Calculated properties

Task: estimate the GAM result for rutile VO2 [P42/mnm].
Answer: N(E) within ~0.4 eV of EF 0.537 states/eV per atom, spin polarization around the Fermi energy 98.68 % and max. atomic spin moment ms 1.165 μ_B

Q: What does HSE give for a Sn_In center (site 2 of 2) in Ga6In2AsSb7 [P1] (substitution level 1/6) (remark: doubtful)?
A: The energy of substitution is 0.85 eV.

Q: What does GGA-PBEsol give for CuPtSc [I4mm]?
A: The minimum optical phonon frequency ω_min at the Γ point (imaginary modes negative) is 127.0 cm^-1.

Q: What does MS1 give for the (10-10) surface of Sc4Pd2AuGa [R-3m] (4.0 Å film)?
A: The N(E) within ~0.2 eV of EF is 0.947 states/eV per atom.